the reaction SiH3N(CH3)2* → N(CH3)2* + SiH3* on Si-terminated tetragonal WSi2(112) precovered with 9.6 CO per nm², 1.24 nm² cell by optB88-vdW//rev-vdW-DF2 (remark: the same calculation in rev-vdW-DF2 missed its lab check on clean surfaces' barriers; the layer has a lower arrangement that the search missed; the surface itself rearranges; counts from the reactant's rearranged layer; the top may be too high, as its layer is in a higher form than the reactant's; the search may have missed a lower arrangement of the layer; may include a further rebuilding of the surface; the layer is metastable; it binds differently on the clean surface) → ΔE_a,app (covered − clean), with gas-phase reference states 1.19 eV
O vacancy near the interface of orthorhombic HfO2(100) on amorphous SiO2, 0.7 Å into the orthorhombic HfO2 from interface 1, at a site bonded to 2 Hf, Fermi level at the VBM of orthorhombic HfO2, against O2 molecules by HSE06 hybrid DFT (remark: one site in one model; a lower state of another sort isn't counted; not checked against measurements) → defect formation energy E_f for q = +2 -2.80 eV
SiO2(101)-supported Al_5 (α-cristobalite phase, 2.4 –OSiMe3 and 2.4 –OH per nm² of surface), before reaction with the surface by r2SCAN+rVV10 (remark: this method missed its lab check; may include a change of the surface itself; an atom lies within the surface; rests on an intact structure that is metastable against reacting with the surface; the flat form isn't level) → ΔE(upright or heaped − flat-lying) -0.44 eV
gallium arsenide (F-43m), interstitial O at the As-core 90° Lomer dislocation, Burgers vector 1/2⟨110⟩, line along ⟨110⟩, glide plane (001), core structure: 5/7 ring, one defect per 16.0 Å of line by HSE06 on r2SCAN geometries (remark: not checked against measurements; the crystal between the cell's cores is strongly sheared) → most stable charge state at the dislocation core with the Fermi level 47% of the way up the gap -2 e, thermodynamically stable defect charge state in bulk, E_F at 47% of the band gap above the VBM 0.00 e, (0/-2) transition level above the bulk valence band maximum for the defect in bulk material 1.26 eV
monoclinic ZrO2 (P21/c), Cl on O's site next to Nb on Zr's site, charge 0, spin 1, on the O site with 3 Zr at a mean 2.09 Å, about C1 symmetry, nucleus: Nb with 6 O at 2.11 to 2.24 Å and 1 Cl at 2.36 Å, part of the defect and with the most spin by HSE06 hybrid DFT (remark: transition-metal guests' couplings missed their lab check; much of the isotropic part may be the PAW potential's error; the PAW potential put a test molecule's isotropic part far off; the orbital term is left out, and may be large) → ⁹³Nb principal hyperfine coupling constant of smallest magnitude -186 MHz, ⁹³Nb HFC principal value (middle in magnitude) -255 MHz, ⁹³Nb principal hyperfine coupling constant of largest magnitude -267 MHz, core-polarisation contribution to A_iso(⁹³Nb) -41.5 MHz
gaseous Te(NMe2), name: (dimethylamido)tellurium by G0W0@ωB97X-D3(BJ)//ωB97X-D3(BJ) (remark: not checked against measurements) → binding energy of occupied level 1, counted from the highest, with levels of like energy grouped 7.7 eV, binding energy of occupied level 2, counted from the highest, with levels of like energy grouped 7.8 eV, binding energy of occupied level 3, counted from the highest, with levels of like energy grouped 8.0 eV, binding energy of occupied level 4, counted from the highest, with levels of like energy grouped 9.2 eV, binding energy of occupied level 5, counted from the highest, with levels of like energy grouped 10.4 eV, binding energy of occupied level 6, counted from the highest, with levels of like energy grouped 12.1 eV
silicon-doped AlSb (F-43m) with a dopant concentration of 2.7×10²⁰ atoms/cm³ (1.56% of the antimony replaced), ordered neutral dopants, r2SCAN+rVV10 lattice parameters of the pristine host, spin-orbit coupling neglected by LAK on r2SCAN geometries (remark: not checked against measurements) → VBM shift upon doping, with host-core alignment 0.039 eV, Bloch spectral weight of the VB edge 99 %, Si character at the top of the valence band 1.3 %, shift of the conduction band minimum on doping, referenced to the host atomic cores 0.022 eV, CBM spectral weight 100 %, Si contribution to the conduction band minimum 0.3 %
oxygen vacancy with incorporated nitrogen near the interface between amorphous La2O3 and the amorphous SiO2 beneath it, a-La2O3 side of interface 1, d = 1.8 Å by HISS (remark: one site in one model; the passivant doesn't stay bonded at the defect; includes a wider rearrangement of the stack; an unsure charge correction; its depth differs with its charge; the same calculation in HSE06 missed its lab check) → Fermi level above the amorphous La2O3 VBM at which charge states +4 and +1 have equal formation energy 2.78 eV
interstitial Ir in amorphous Zn2SiO4, Fermi level in the centre of the gap by DD-PBE0 on r2SCAN geometries (remark: not checked against measurements; a learned potential made the glass) → lowest-energy charge state 2 e
ferroelectric orthorhombic hafnium oxide, Y_Hf–Va_O complex, charge 0, spin 1/2, on the O site with 3 Hf at a mean 2.10 Å, about C1 symmetry, nucleus: O with 3 Hf at 2.07 to 2.16 Å and 1 Y at 3.01 Å, 4.76 Å from the atom with the most spin by HSE06 hybrid DFT (remark: the electron may be partly the host's own) → ¹⁷O isotropic hyperfine coupling constant -10.4 MHz, ¹⁷O anisotropic HFCC A_aniso (A∥ = A_iso + 2A_aniso) -3.32 MHz, spin density integrated over the atom's Voronoi cell 0.041 electrons, local s-channel spin population (PAW-sphere projection) 0.001 electrons, integrated p spin density inside the atomic PAW sphere 0.014 electrons
Fd-3m diamond doped to a level of 1.4×10²¹/cm³ by replacing 0.781% of its C with B, neutral dopants on a regular lattice, r2SCAN cell of the dopant-free crystal, SOC off by TASK on r2SCAN geometries (remark: not checked against measurements) → Fermi level position below the valence band maximum of the undoped host at the same hole concentration with a jellium background 0.383 eV
product complex (PC) for Rh(CH3O)F5 + CH3OH → Rh(CH3O)2F4 + HF (protolysis, gas phase), total electron spin 1/2 by ωB97X-D3(BJ) (remark: spin-contaminated) → q_Hirshfeld (first reactant fragment) -0.39 e, net spin population on the first reactant fragment 1.95
wurtzite zinc oxide (P63mc), Sn_Zn–H_i complex, μ_tot(q = +2) = 1 μB, μ_tot(q = +1) = 0 μB by r2SCAN meta-GGA (remark: one charge is never the lowest (negative U); the pair isn't bound at some charges; such energies were too low in their lab check) → vertical emission energy for radiative capture of an electron by the defect in charge state +2 0.48 eV, vertical photoionization energy for hole emission from charge state +2 0.78 eV
surface reaction (CH3)3CNH2* → CH3C(CH2)(CH3)NH2* + H* over Ir(111) at a Me-amd coverage of 2.5 per nm², 1.61 nm² cell, Me-amd: N,N'-dimethylacetamidinate by RPBE//rev-vdW-DF2 (remark: any barrier to entering the layer is left out) → TS energy vs. gas-phase reactant 1.89 eV
amorphous Al2O3 surface with 7.2 OH groups per nm², band of the bend of OH bonded to two Al (the highest in wavenumber of 4 such; one mode per cell) at the reacting site after the step O-H* + HfCl4 → O-HfCl3* + HCl, 1.1 nm² surface cell by rev-vdW-DF2 (remark: such values missed their lab check in r2SCAN+rVV10; one small patch, and a learned potential made the glass; other bonds also changed, which the equation doesn't show; the product may have lower forms) → wave number (harmonic) 1304 cm^-1
clean Ta(110) surface, F atom (bonded to 3 Ta of the surface; one of 2 alike) of reacted XeF2 (split into Xe (with no bond to the surface) and 2 × F (on Ta)), 0.81 nm⁻² coverage by r2SCAN on r2SCAN+rVV10 geometries (remark: other products may be lower) → Bader atomic charge q(F) in the electronic ground state -0.79 e, atoms-in-molecules (AIM) charge on F with the core vacancy present and its charge counted -0.10 e, increase in the adsorbate's Bader electron population with the core hole (an overestimate of the charge transfer) 0.34